Computed values

Formula; Theory; Remark; Computed band gap [eV]
xenotime erbium phosphate; HSE06; 4f levels left out; 8.09